{"compound": "RbKOs2O8", "space_group": "I-4m2", "method": "r2SCAN", "hole effective density of states (Nv) at 300 K [cm^-3]": 2.8e+20, "splitting between the top valence band and the next same-spin band [eV]": 0.07}
{"compound": "Sr2US4", "space_group": "Pbam", "method": "r²SCAN+rVV10", "hole effective density of states (Nv) at 300 K [cm^-3]": 2.6e+20, "splitting between the top valence band and the next same-spin band [eV]": 0.00, "separation of the valence-band edges of the two spin channels [eV]": 1.57}
{"compound": "Sr2Mn(CO3)F5", "space_group": "P21/c", "method": "r²SCAN+U", "hole effective density of states (Nv) at 300 K [cm^-3]": 1.7e+20, "splitting between the top valence band and the next same-spin band [eV]": 0.00, "separation of the valence-band edges of the two spin channels [eV]": 0.83}
{"compound": "FrTiVF6", "space_group": "Imma", "method": "r²SCAN+U", "hole effective density of states (Nv) at 300 K [cm^-3]": 2.1e+20, "splitting between the top valence band and the next same-spin band [eV]": 0.17}